Calculated properties

Rh (Fm-3m, no. 225), vacancy-trapped oxygen, oxygen with 3 Rh in its first coordination shell
functional: DFT-r2SCAN
remark: rough, from a coarse k-mesh
relaxation volume: 0.4 Å³

MgO, vacancy–B defect pair (V_{Mg}–B_{Mg}), most stable configuration of each charge state
functional: HSEsol
remark: not checked against measurements
relaxation volume (charge -1, Fermi level at the valence band top): 1.4 Å³
relaxation volume (charge -1, Fermi level at the conduction band bottom): -8.7 Å³
slope of the formation energy with tensile biaxial strain in the (001) plane (charge -1, Fermi level at the valence band top, minimum over orientations): -44 meV/%
slope of the formation energy with tensile biaxial strain in the (001) plane (charge -1, Fermi level at the valence band top, maximum over orientations): 23 meV/%
slope of the formation energy with tensile strain under uniaxial stress along [110] (charge -1, Fermi level at the valence band top, minimum over orientations): -47 meV/%
slope of the formation energy with tensile strain under uniaxial stress along [110] (charge -1, Fermi level at the valence band top, maximum over orientations): 46 meV/%

fcc Co, Si substitutional
functional: RPBE
remark: this method missed its lab check
relaxation volume: -0.9 Å³
slope of the formation energy with tensile biaxial strain in the (111) plane: 15 meV/%
slope of the formation energy with tensile strain under uniaxial stress along [100]: 3 meV/%

Mo, Mn-vacancy complex (V_{Mo}–Mn_{Mo}), in the lowest-energy configuration along its migration path
functional: DFT-PBEsol
remark: a rival form or path lies close; this method missed its lab check
relaxation volume: -9.2 Å³

ZrSi (Cmcm, no. 63), off-center Cl on the Si site
functional: DFT-r2SCAN
relaxation volume (192-site supercell): 7.2 Å³
distance from the defect atom to the nearest Zr atom: 2.36 Å
displacement of the Cl defect atom from the center of its site: 0.69 Å
Bader charge of the Cl defect atom: -1.01 e

CuAl2 (I4/mcm, no. 140), Ar interstitial, minimum-energy Ar site, neighbors: 8 Al and 4 Cu, with Al dislodged from host lattice sites
functional: DFT-r2SCAN
remark: rough, from a coarse k-mesh
relaxation volume: 38.6 Å³

c-In2O3, N interstitial, most stable configuration of each charge state
functional: DD-r²SCAN
remark: not checked against measurements
relaxation volume (charge +1, Fermi level at the valence band top): 10.1 Å³
relaxation volume (charge +1, Fermi level at the conduction band bottom): 15.8 Å³

cubic diamond (C), Cu substitutional, most stable configuration of each charge state
functional: DD-r²SCAN
relaxation volume (charge 0): 8.9 Å³
slope of the formation energy with tensile biaxial strain in the (001) plane (charge 0): -464 meV/%
slope of the formation energy with tensile strain under uniaxial stress along [110] (charge 0): -230 meV/%

Hf2Si (I4/mcm, no. 140), Si monovacancy
functional: DFT-r2SCAN
relaxation volume (192-site supercell): -3.6 Å³
distance from the vacant site to the nearest Si atom: 2.62 Å

4H-SiC (P63mc, no. 186), F interstitial, in the lowest-energy configuration along its migration path
functional: DFT-r2SCAN
remark: a rival form or path lies close; not checked against measurements
relaxation volume (charge -1, Fermi level at the valence band top): 9.0 Å³
relaxation volume (charge -1, Fermi level at the conduction band bottom): 8.7 Å³

Au, Ag-vacancy complex (V_{Au}–Ag_{Au}), in the lowest-energy configuration along its migration path
functional: DFT-PBEsol
remark: a rival form or path lies close; this method missed its lab check
relaxation volume: -7.2 Å³

Si, Sn–N defect pair (Sn_{Si}–N_{Si}), most stable configuration of each charge state
functional: DD-r²SCAN
relaxation volume (charge -1, Fermi level at the valence band top): -12.9 Å³
relaxation volume (charge -1, Fermi level at the conduction band bottom): -10.2 Å³
slope of the formation energy with tensile biaxial strain in the (001) plane (charge -1, Fermi level at the valence band top): 101 meV/%
slope of the formation energy with tensile strain under uniaxial stress along [110] (charge -1, Fermi level at the valence band top, minimum over orientations): -18 meV/%
slope of the formation energy with tensile strain under uniaxial stress along [110] (charge -1, Fermi level at the valence band top, maximum over orientations): 113 meV/%

diamond-cubic Ge (Fd-3m), Se on Ge's site next to a vacancy of Ge, in the lowest form on its migration path
functional: DFT-r2SCAN
remark: this method missed its lab check
relaxation volume (charge -2, Fermi level at the valence band top): -11.0 Å³
relaxation volume (charge -2, Fermi level at the conduction band bottom): -25.9 Å³

alpha-Al2O3 (R-3c), Co on Al's site, in its lowest form at each charge
functional: DFT-r2SCAN
remark: not checked against measurements
relaxation volume (charge -1, Fermi level at the valence band top): 5.5 Å³
relaxation volume (charge -1, Fermi level at the conduction band bottom): -2.4 Å³

B31 NiSi, substitutional Al on the Ni site
functional: RPBE
remark: not checked against measurements
relaxation volume: 7.5 Å³
slope of the formation energy with tensile biaxial strain in the (001) plane: -109 meV/%
slope of the formation energy with tensile strain under uniaxial stress along [100]: 2 meV/%

baddeleyite-type HfO2, vacancy–Mg defect pair (V_{O}–Mg_{Hf}), most stable configuration of each charge state
functional: DFT-r2SCAN
remark: not checked against measurements
relaxation volume (charge -2, Fermi level at the valence band top): 0.9 Å³
relaxation volume (charge -2, Fermi level at the conduction band bottom): -0.8 Å³
slope of the formation energy with tensile biaxial strain in the (001) plane (charge -2, Fermi level at the valence band top): -56 meV/%
slope of the formation energy with tensile strain under uniaxial stress along [100] (charge -2, Fermi level at the valence band top): -87 meV/%